DFT results

ScInN₂ (space group Pmmn) | DFT-PBEsol | unit cell dimension a: 3.243 Å | b: 4.571 Å | cell length c: 6.404 Å | mass density: 6.569 g/cm³ | average nearest-neighbor distance: 2.237 Å | minimum interatomic distance: 2.198 Å
ZrTi₃Si₄ (space group Pm), Nb at the Ti position (site 2 of 3), on 1 of 12 sublattice sites | DFT-PBE | substitution energy E_sub: 0.26 eV